First-principles data

formula, system, functional, remark, result
amorphous indium gallium zinc oxide with an atomic ratio of In:Ga:Zn = 2:1:3, "O atom (bonded to 2 In, 1 Ga and 1 Zn; to 2 In and 1 Zn without the defect; 2.82 Å from the defect) at interstitial H (charge -1; as a hydroxyl; nearest metals Zn at 2.3 Å, In at 2.5 Å, Zn at 2.6 Å, In at 2.8 Å and In at 2.8 Å)", r²SCAN, "such values missed their lab check; a learned potential made the glass; it may ionize in a larger cell; metals trap two of the electrons, and in HSE06 such forms are almost never as stable as charge +1", ¹⁷O quadrupolar coupling constant C_Q -2.28 MHz; asymmetry parameter of the nuclear quadrupole interaction 0.37
amorphous indium gallium zinc oxide with an atomic ratio of In:Ga:Zn = 5:1:6, "O atom (bonded to 2 In and 1 Zn; 3.93 Å from the defect) at an O vacancy holding two H (charge 0; as two H on metals; the missing O was bonded to 4 Zn; nearest metals Zn at 1.9 Å, Zn at 1.9 Å, Zn at 1.9 Å, Zn at 2.2 Å and Ga at 3.5 Å)", LAK on r²SCAN geometries, such values missed their lab check; a learned potential made the glass, ¹⁷O quadrupolar coupling constant C_Q 3.85 MHz
amorphous indium gallium zinc oxide with an atomic ratio of In:Ga:Zn = 3:1:1, "O atom (bonded to 3 In and 1 Zn; 2.53 Å from the defect) at an O vacancy holding one H (charge +1; as H on metal; the missing O was bonded to 4 In; nearest metals In at 2.1 Å, In at 2.3 Å, In at 2.3 Å, In at 2.5 Å and In at 3.1 Å)", HSE06 on r²SCAN geometries, "such values missed their lab check; a learned potential made the glass; the sign means little, as η is near 1", ¹⁷O quadrupolar coupling constant C_Q -1.61 MHz
amorphous indium gallium zinc oxide with an atomic ratio of In:Ga:Zn = 2:1:1, "O atom (bonded to 3 In; 3.67 Å from the defect) at two interstitial H from a split H2 (charge 0; as one H on metal and a hydroxyl; the metals nearest to either H are In at 1.7 Å, Zn at 2.5 Å, Ga at 2.6 Å, In at 2.6 Å and Ga at 3.0 Å)", r²SCAN, such values missed their lab check; a learned potential made the glass; the structure isn't a minimum in HSE06, ¹⁷O quadrupolar coupling constant C_Q 5.70 MHz; asymmetry parameter of the nuclear quadrupole interaction 0.42
amorphous indium gallium zinc oxide with an atomic ratio of In:Ga:Zn = 1:4:1, "O atom (bonded to 1 In, 1 Ga and 1 Zn at 1.86 to 2.05 Å), non-defective cell, melt-quench realization 7", HSE06 on r²SCAN geometries, such values missed their lab check; a learned potential made the glass, ¹⁷O quadrupolar coupling constant C_Q 5.37 MHz
amorphous indium zinc oxide with an atomic In:Zn ratio of 2:1, "O atom (bonded to 3 In and 1 Zn; 3.17 Å from the defect) at an O vacancy (charge +2; the missing O was bonded to 3 In and 1 Zn; nearest metals Zn at 2.0 Å, In at 2.4 Å, In at 2.5 Å, In at 2.6 Å and In at 3.3 Å)", HSE06 on r²SCAN geometries, "such values missed their lab check; a learned potential made the glass; the sign means little, as η is near 1", ¹⁷O quadrupolar coupling constant C_Q 1.61 MHz
amorphous gallium zinc oxide with an atomic Ga:Zn ratio of 5:1, "O atom (bonded to 3 Ga and 1 Zn; to 3 Ga without the defect; 3.24 Å from the defect) at interstitial H (charge -1; as a hydroxyl; nearest metals Zn at 2.5 Å, Ga at 2.5 Å, Ga at 2.6 Å, Ga at 2.6 Å and Ga at 2.8 Å)", HSE06 on r²SCAN geometries, such values missed their lab check; a learned potential made the glass; metals trap two of the electrons, ¹⁷O quadrupolar coupling constant C_Q 3.80 MHz
amorphous In-Ga oxide (In:Ga = 2:1), "O atom (neighbours In at 2.10 Å (which has 6 O), In at 2.18 Å (6 O), In at 2.20 Å (4 O), In at 2.22 Å (6 O); 2.53 Å from the defect) at interstitial H (charge -1; as H on metal; nearest metals In at 1.8 Å, In at 2.3 Å, Ga at 2.5 Å, In at 3.2 Å and Ga at 3.5 Å)", HSE06 on r²SCAN geometries, such values missed their lab check; a learned potential made the glass; usually not the lowest form at this charge, ¹⁷O quadrupolar coupling constant C_Q -1.76 MHz; asymmetry parameter of the nuclear quadrupole interaction 0.48
amorphous In-Ga-Zn oxide (In:Ga:Zn = 2:3:1), "O atom (bonded to 2 In, 1 Ga and 1 Zn at 2.06 to 2.22 Å), defect-free, quenched sample 8", r²SCAN, such values missed their lab check; a learned potential made the glass, ¹⁷O quadrupolar coupling constant C_Q -1.72 MHz; asymmetry parameter of the nuclear quadrupole interaction 0.41
amorphous indium zinc oxide with an atomic In:Zn ratio of 1:3, "O atom (bonded to 2 In and 2 Zn at 1.96 to 2.30 Å), non-defective cell, melt-quench realization 5", HSE06 on r²SCAN geometries, such values missed their lab check; a learned potential made the glass, ¹⁷O quadrupolar coupling constant C_Q -1.97 MHz
amorphous In2O3, "O atom (bonded to 4 In at 2.12 to 2.28 Å) (the higher in coupling of 2 such), defect-free, quenched sample 7", HSE06 on r²SCAN geometries, such values missed their lab check; a learned potential made the glass, ¹⁷O quadrupolar coupling constant C_Q 2.33 MHz
Ga₂O₃ in the amorphous phase, "O atom (bonded to 3 Ga at 1.86 to 1.97 Å), non-defective cell, melt-quench realization 6", r²SCAN, such values missed their lab check; a learned potential made the glass, ¹⁷O quadrupolar coupling constant C_Q 4.31 MHz; asymmetry parameter of the nuclear quadrupole interaction 0.50
amorphous indium zinc oxide with an atomic In:Zn ratio of 1:2, "O atom (bonded to 2 In and 3 Zn; 3.95 Å from the defect) at interstitial H (charge +1; as a hydroxyl; nearest metals Zn at 2.4 Å, Zn at 2.5 Å, Zn at 2.5 Å, In at 2.6 Å and Zn at 2.6 Å)", HSE06 on r²SCAN geometries, such values missed their lab check; a learned potential made the glass, ¹⁷O quadrupolar coupling constant C_Q -1.89 MHz
amorphous In-Ga-Zn oxide (In:Ga:Zn = 1:3:2), "O atom (bonded to 2 In and 1 Ga; 3.96 Å from the defect) at interstitial H (charge -1; as a hydroxyl; nearest metals Zn at 2.4 Å, Zn at 2.4 Å, Zn at 2.4 Å, Ga at 2.6 Å and In at 2.7 Å)", r²SCAN, "such values missed their lab check; a learned potential made the glass; metals trap two of the electrons, and in HSE06 such forms are almost never as stable as charge +1; includes a lasting rearrangement of the glass", ¹⁷O quadrupolar coupling constant C_Q 3.92 MHz; asymmetry parameter of the nuclear quadrupole interaction 0.60
amorphous indium gallium oxide with an atomic In:Ga ratio of 1:2, "O atom (bonded to 1 In and 2 Ga; 3.97 Å from the defect) at an O vacancy holding two H (charge +2; as one H on metal and a hydroxyl; the missing O was bonded to 3 Ga; nearest metals Ga at 2.0 Å, Ga at 2.1 Å, Ga at 2.3 Å, Ga at 2.8 Å and Ga at 3.1 Å)", LAK on r²SCAN geometries, such values missed their lab check; a learned potential made the glass, ¹⁷O quadrupolar coupling constant C_Q 5.81 MHz
amorphous indium gallium zinc oxide with an atomic ratio of In:Ga:Zn = 3:2:1, "O atom (bonded to 2 In and 1 Ga at 1.84 to 2.16 Å), non-defective cell, melt-quench realization 4", HSE06 on r²SCAN geometries, such values missed their lab check; a learned potential made the glass, ¹⁷O quadrupolar coupling constant C_Q 3.84 MHz
amorphous indium gallium zinc oxide with an atomic ratio of In:Ga:Zn = 1:1:2, "O atom (bonded to 2 Ga and 1 Zn; 2.81 Å from the defect) at an O vacancy holding one H (charge +1; as H on metal; the missing O was bonded to 1 Ga and 2 Zn; nearest metals Ga at 1.9 Å, Zn at 1.9 Å, Zn at 2.5 Å, Ga at 3.3 Å and Zn at 3.4 Å)", LAK on r²SCAN geometries, such values missed their lab check; a learned potential made the glass, ¹⁷O quadrupolar coupling constant C_Q 4.85 MHz
amorphous indium gallium oxide with an atomic In:Ga ratio of 1:5, "O atom (bonded to 2 Ga; 3.57 Å from the defect) at interstitial H (charge +1; as a hydroxyl; nearest metals Ga at 2.5 Å, In at 2.6 Å, Ga at 2.6 Å, Ga at 2.7 Å and In at 2.8 Å)", r²SCAN, "such values missed their lab check; a learned potential made the glass; the sign means little, as η is near 1", ¹⁷O quadrupolar coupling constant C_Q -4.84 MHz; asymmetry parameter of the nuclear quadrupole interaction 0.94
amorphous indium gallium zinc oxide with an atomic ratio of In:Ga:Zn = 1:3:6, "O atom (bonded to 1 Ga and 3 Zn; 2.99 Å from the defect) at an O vacancy (charge 0; the missing O was bonded to 4 Zn; nearest metals Zn at 1.6 Å, Zn at 1.8 Å, Zn at 1.9 Å, Zn at 2.6 Å and Ga at 3.5 Å)", LAK on r²SCAN geometries, such values missed their lab check; a learned potential made the glass, ¹⁷O quadrupolar coupling constant C_Q 3.93 MHz
amorphous indium gallium zinc oxide with an atomic ratio of In:Ga:Zn = 5:1:3, "O atom (bonded to 3 In and 1 Zn; 4.00 Å from the defect) at an O vacancy holding one H (charge -1; as H on metal; the missing O was bonded to 4 In; nearest metals In at 1.8 Å, In at 1.9 Å, In at 2.1 Å, In at 2.8 Å and Ga at 3.7 Å)", HSE06 on r²SCAN geometries, "such values missed their lab check; a learned potential made the glass; it may ionize in a larger cell; metals trap two of the electrons, and in HSE06 such forms are almost never as stable as charge +1", ¹⁷O quadrupolar coupling constant C_Q 2.26 MHz
amorphous gallium zinc oxide with an atomic Ga:Zn ratio of 2:1, "O atom (bonded to 2 Ga and 1 Zn at 1.82 to 1.93 Å), non-defective cell, melt-quench realization 8", HSE06 on r²SCAN geometries, such values missed their lab check; a learned potential made the glass, ¹⁷O quadrupolar coupling constant C_Q 4.16 MHz
amorphous indium gallium zinc oxide with an atomic ratio of In:Ga:Zn = 2:1:2, "O atom (bonded to 2 Ga and 1 Zn; to 2 Ga and 2 Zn without the defect; 3.29 Å from the defect) at an O vacancy (charge 0; the missing O was bonded to 1 In and 3 Zn; nearest metals Zn at 1.5 Å, In at 1.9 Å, Zn at 2.3 Å, Zn at 2.5 Å and Zn at 3.7 Å)", r²SCAN, such values missed their lab check; a learned potential made the glass, ¹⁷O quadrupolar coupling constant C_Q 4.40 MHz; asymmetry parameter of the nuclear quadrupole interaction 0.83
amorphous indium gallium zinc oxide with an atomic ratio of In:Ga:Zn = 4:1:1, "O atom (bonded to 4 In; 2.99 Å from the defect) at interstitial H (charge -1; as H on metal; nearest metals In at 1.8 Å, In at 2.1 Å, Zn at 3.0 Å, In at 3.1 Å and In at 3.4 Å)", HSE06 on r²SCAN geometries, such values missed their lab check; a learned potential made the glass; usually not the lowest form at this charge, ¹⁷O quadrupolar coupling constant C_Q 2.71 MHz
amorphous In-Ga oxide (In:Ga = 1:1), "O atom (bonded to 1 In and 2 Ga; 2.65 Å from the defect) at an O vacancy holding one H (charge +1; as H on metal; the missing O was bonded to 3 In and 1 Ga; nearest metals Ga at 1.9 Å, In at 2.3 Å, In at 2.6 Å, In at 2.7 Å and Ga at 3.6 Å)", r²SCAN, such values missed their lab check; a learned potential made the glass, ¹⁷O quadrupolar coupling constant C_Q 4.94 MHz; asymmetry parameter of the nuclear quadrupole interaction 0.10